Calculated properties

Y8GaP3Se4 (R-3m); DFT (r2SCAN); interband ε2 (3 eV): 7.7; interband ε2 (5 eV): 7.1
Rh3ZnC (Pm-3m); DFT (r2SCAN); interband ε2 (0.5 eV): 14; interband ε2 (0.75 eV): 21; interband ε2 (1 eV): 26; interband ε2 (1.25 eV): 27; interband ε2 (1.5 eV): 30; interband ε2 (2 eV): 33